HfVO$_{4}$ (No. 12), (100)-oriented surface, 18.1 Å thick film by HSE06 hybrid DFT → mean NN distance 1.863 angstrom, slab thickness between the outermost nuclei 16.35 angstrom, minimum distance between any two atoms 1.626 angstrom
NiSn (No. 194) by vdW-DF2 → calculated electronic band gap 0.00 eV
TiMo$_{3}$S$_{5}$Se$_{3}$ (No. 8), N$_\text{Se}$ defect (site 2 of 3), 1 in every 6 substituted by r2SCAN+rVV10 → substitutional energy 1.45 eV
Sb12Se2Te21 (P1), far pair by vdW-DF-C09 (remark: doubtful: it includes the strain energy of another functional's geometry) → energy of the pair relative to the two isolated defects -0.657 eV
indium sulfide (No. 70), (010)-oriented surface, 8.0 Å thick film by HISS → conduction band minimum below the vacuum level 4.67 eV
pyrite-type platinum pernitride, Bi$_\text{Pt}$ defect, 1 in every 8 substituted by DFT-LDA (remark: doubtful) → net spin magnetic moment per cell 0.085 μB, maximum local spin moment 0.007 μB
Ag2ClBr (Fmm2), (100) surface, 11.2 Å film by N12-SX → conduction band minimum below the vacuum level 3.87 eV
YZrCo$_{2}$ (No. 123), Hf$_\text{Zr}$ defect, 1 in every 8 substituted by HSE06 hybrid DFT (remark: doubtful: it includes the strain energy of another functional's geometry) → substitutional energy 0.00 eV
HfTaSe2Te2 (C2/m), sheet, 1 layer by rVV10 → formation energy -0.60 eV/atom
face-centered cubic cobalt, W$_\text{Co}$ defect, 1 in every 27 substituted by r2SCAN+rVV10 → DOS near E$_{F}$ (about ±0.4 eV) 0.783 states/eV per atom, spin polarization P close to the Fermi level -59.63 %, maximum local spin moment 1.963 μB
MgAg$_{2}$TeSe$_{4}$ (No. 74) by r2SCAN meta-GGA → lattice constant a 7.929 angstrom, lattice constant b 8.026 angstrom, c-axis lattice parameter 11.28 angstrom
NiAu2Sb6 (P-31m) by r2SCAN meta-GGA → lattice constant a 6.863 angstrom, c-axis lattice parameter 5.464 angstrom, density ρ 8.816 g cm⁻³, mean NN distance 2.654 angstrom, minimum distance between any two atoms 2.616 angstrom
CoPtCu$_{2}$ (No. 119) by r2SCAN meta-GGA → atomic volume 12.5 Å³/atom
Ti3Pt4Si4 (C2/m), Ga substituting for Si (next to 6 Pt and 3 Ti), 1 in 12 by HSE06 hybrid DFT → substitutional energy 0.57 eV
ordered GeTe$_{0.75}$Se$_{0.25}$ (No. 221) by rev-vdW-DF2 → atomic volume 25.8 Å³/atom
HfTiNb2Ge2 (I4mm), (100) surface, 3.8 Å film by r2SCAN meta-GGA → DOS near E$_{F}$ (about ±0.2 eV) 1.240 states/eV per atom
NaInP (P-1) by DFT-LDA → calculated electronic band gap 0.37 eV
PtNiAgAl$_{3}$ (No. 156) by HSE06 hybrid DFT (remark: doubtful: it includes the strain energy of another functional's geometry) → formation energy -0.49 eV/atom
Ga13Si2Al5B5As25 (P1), close pair by GGA-PBEsol (remark: doubtful) → energy of the pair relative to the two isolated defects 0.272 eV
In$_{2}$Ga$_{2}$Al$_{3}$N$_{7}$ (No. 160), Si$_\text{Al}$ defect (site 2 of 3), x_Si = 16.7% by r2SCAN meta-GGA (remark: doubtful) → net spin magnetic moment per cell 0.388 μB, maximum local spin moment 0.049 μB
YAgSSe (No. 166), (0001)-oriented surface, 10.9 Å thick film by HSE06 hybrid DFT → calculated electronic band gap 2.50 eV
CaNiAgGe (No. 129), (100)-oriented surface, 5.9 Å thick film by HSE06 hybrid DFT → calculated electronic band gap 0.00 eV
Zr$_{3}$CoPtNiAl$_{3}$ (No. 143), Vac$_\text{Zr}^{0}$ defect, 27-atom cell, μ$_{i}$ = μ$_{i}$(pure element) by GGA-PBEsol → energy of formation 3.70 eV
In3Ga3SSe5, sheet by DFT-LDA → VBM depth below vacuum 5.88 eV